Simulation summary

InScN<sub>2</sub> [R-3m, #166], -2% (0001) biaxial strain | r2SCAN | calculated band gap: 2.12 eV
In<sub>2</sub>SeS [Pmn2<sub>1</sub>, #31], +1.6% (001) biaxial strain | GW (G0W0@PBE) | calculated band gap: 2.11 eV
GaIn<sub>2</sub>BN<sub>4</sub> [P3m1, #156] | RPBE | calculated band gap: 0.28 eV
La2CoAlO6 [P4/mmm] | rSCAN | calculated band gap: 0.00 eV
CdSnS3 [R-3] | LDA (VWN) | calculated band gap: 0.30 eV
MgCd4ZnS6 [P3m1], +2.4% biaxial strain in the (10-10) plane, other dimensions held | r2SCAN | calculated band gap: 1.69 eV
Al<sub>3</sub>GaInP<sub>5</sub> [Imm2, #44], +1.2% (010) biaxial strain | PBE+D4 | calculated band gap: 1.35 eV
CoVSi [Pnma, #62] | PBEsol | calculated band gap: 0.00 eV
GeSb<sub>2</sub>S<sub>4</sub> [R3m, #160] | rev-vdW-DF2 | calculated band gap: 0.20 eV
LiGaO2 [P63/mmc] | GW (G0W0@PBE) | calculated band gap: 4.60 eV [lab value: LiGaO2 (orthorhombic, Pna21): band gap = 5.6 eV]
cubic SnCsBr<sub>3</sub>, under uniaxial strain of +2% in the [110] direction | PBE | calculated band gap: 0.66 eV
HfAl<sub>2</sub>BaO<sub>6</sub> [R3, #146] | PBE | calculated band gap: 4.28 eV
SnSiO4 [I-4] | GW (G0W0@PBE) | calculated band gap: 5.96 eV
BiCu<sub>4</sub>As<sub>3</sub>S<sub>4</sub> [Pm, #6] | PBEsol | calculated band gap: 0.00 eV
rhombohedral Al<sub>4</sub>C<sub>3</sub> [R-3m, #166], +3% biaxial strain parallel to (0001), zero out-of-plane strain | HSE06 | calculated band gap: 2.11 eV [lab value: unstrained Al4C3 (R-3m): band gap = 3.0 eV (approximate value)]
Pb<sub>3</sub>S<sub>2</sub>Te [P-3m1, #164] | HSE03 | calculated band gap: 0.89 eV